DFT results

- RhGe [Pnma], (100) surface, 5.7 Å film: optB88-vdW (remark: doubtful) D(E) averaged from about 0.2 eV below to about 0.2 eV above EF 0.647 states/eV per atom